* trigonal SnSi2C3 (space group P3m1, No. 156): MACE-MPA-0 (machine-learned potential) enthalpy of formation 0.18 eV per atom
* orthorhombic ordered Hf0.5Ti0.5C (space group Pmmn, No. 59): PBE enthalpy of formation -0.88 eV per atom
* monoclinic ordered Sb2Se1.5Te1.5 (space group Cm, No. 8): LDA (remark: doubtful: it includes the strain energy of another functional's geometry) enthalpy of formation -0.13 eV per atom
* monoclinic InBeN (space group P2_1/c, No. 14): PBE+D4 (remark: doubtful: it includes the strain energy of another functional's geometry) enthalpy of formation -0.44 eV per atom